DFT results

Q: What does one-shot HSE06 on r²SCAN+rVV10 orbitals and geometries give for a substrate-free HfO2 film with a thickness of 6 cation layers, cut parallel to the (010) plane of the polar Pca21 crystal (polar axis c, 2×1 cell, bare, doped with 1 Ti for Hf per 53 Å² cell, dopants in the second cation layer at the face with the higher vacuum level before doping) (remark: the same calculation in r2SCAN+rVV10 missed its lab check)?
A: The segregation energy, E(Ti at this site) − E(Ti at film center) is -0.400 eV per Ti.